Computed values

- diamond-cubic Ge in No. 227, nearest-neighbor In_Ge–V_Ge pair, at the measured lattice, charge 0, spin 1/2, about C2h symmetry: r2SCAN on HSE06 geometries (remark: probably depends on the cell's size; sensitive to the k-mesh) total net spin on germanium atoms 1.00 electrons, total net spin on indium atoms 0.00 electrons
- zinc blende Si0.5Ge0.5 in No. 216, interstitial vanadium atom, an ordered alloy, charge 0, spin 1/2, about C3v symmetry: DFT-HSE06 (remark: the ground state is unsure) total net spin on germanium atoms -0.04 electrons, total net spin on silicon atoms -0.21 electrons, total net spin on vanadium atoms 1.25 electrons
- hexagonal La2O3 in P-3m1, Ge on La's site next to a vacancy of La, charge -1, spin 1/2, about C1 symmetry: r2SCAN on HSE06 geometries (remark: this charge is never the stable one) total net spin on germanium atoms 0.00 electrons, total net spin on lanthanum atoms -0.01 electrons, total net spin on oxygen atoms 1.01 electrons
- α-quartz GeO2, nearest-neighbor N_O–N_O pair, charge +1, spin 1/2, about C1 symmetry: DD-PBE0 on HSE06 geometries total net spin on germanium atoms 0.01 electrons, total net spin on nitrogen atoms 0.95 electrons, total net spin on oxygen atoms 0.04 electrons